{"formula": "α-WO₃", "sg": "P4/nmm", "xc": "PBE0@PBE", "computed direct band gap [eV]": 2.830, "experiment": "WO3 (P21/c): smallest direct gap = 3.5 eV (direct optical gap, photoelectrochemical)"}
{"formula": "LiCuCl₂", "sg": "R3̄m", "xc": "HSE06+D4", "computed direct band gap [eV]": 4.157}
{"formula": "Mg5Zn3Se8", "sg": "R3m", "xc": "r2SCAN meta-GGA", "computed direct band gap [eV]": 1.007}
{"formula": "cubic CsCaBr₃", "xc": "DFT-LDA", "computed direct band gap [eV]": 4.321}